Calculated properties

At the DFT-PBEsol level, the ferroelectric LiTaO₃(112̄0) surface [R3c] (7.7 Å film) shows an electron affinity of 4.0 eV.

In the lab, O3 Y2 (Ia-3) shows an electron affinity of 1.84 eV. According to DFT-PBE, the O3 Y2(0001) surface [R3̄c] (14.9 Å film) has an electron affinity of 1.2 eV.

At the DFT-PBEsol level, the (100) surface of alpha-CsHF2 [I4/mcm] (6.1 Å film) shows an electron affinity of 1.2 eV.

At the HSE03 level, the ordered Sc₀.₇₅In₀.₂₅N(100) surface [I4/mmm] (9.0 Å film) shows an electron affinity of 2.2 eV.